Simulation summary

Zr₂Au₃Al₂ (space group No. 12) by r2SCAN -> stiffness matrix element C11 205 GPa, stiffness matrix element C12 103 GPa, stiffness matrix element C13 79.6 GPa, stiffness matrix element C22 207 GPa, stiffness matrix element C23 119 GPa, stiffness matrix element C33 261 GPa
RhPdGe2 (space group Pmc21) by r2SCAN -> average atomic basin volume of rhodium from Bader analysis 16.6 Å³, average atomic basin volume of palladium from Bader analysis 17.0 Å³, average atomic basin volume of germanium from Bader analysis 14.4 Å³
FeRhPdCu (space group F-43m) by r2SCAN -> magnetization M 1.1 μ_B/atom
CrSn(SO₄)₂ (space group No. 12), tin-119 Mössbauer spectra by r2SCAN -> Sn isomer shift relative to CaSnO₃ or SnO₂ 4.66 mm/s, ΔE_Q(Sn) 0.53 mm/s, principal EFG component V_zz at the Sn site -6.31 ×10²¹ V/m², EFG asymmetry parameter η at the Sn site 0.34
C4H4KN3O5 (space group P21/c) by r2SCAN+rVV10 shifted to the HSE06 gap -> absorption threshold for vertical transitions at α = 1 μm⁻¹ 5.46 eV, calculated blueshift of the absorption onset from the bandgap 0.29 eV, absorption threshold for vertical transitions at α = 10 μm⁻¹ 5.59 eV, direct contribution to the absorption coefficient at 589 nm 0.00 per μm, ideal solar cell efficiency η (thickness L = 0.5 μm, direct absorption) 0.0 %
Sr₃Pd₄Sb₄ (space group No. 71) by r2SCAN+rVV10 -> ρλ figure of merit along the worst transport axis 45.7 ×10⁻¹⁶ Ω m²
Mg₄RuPtGe₂ (space group No. 187) by r2SCAN -> Ru 4d partial density of states at the Fermi level per eV per Ru atom 0.57, Pt 5d partial density of states at the Fermi level per eV per Pt atom 0.11, Ge 4s partial density of states at the Fermi level per eV per Ge atom 0.037, Ge 4p partial density of states at the Fermi level per eV per Ge atom 0.28
Cs₃Tl₂AgBr₉ (space group No. 164) by r2SCAN+rVV10 -> volume-normalised absorption cross-section of a small spherical particle in water over 400–700 nm 17 μm²/μm³, volume-normalised absorption cross-section of a small spherical particle in water over 700–1350 nm 8.6 μm²/μm³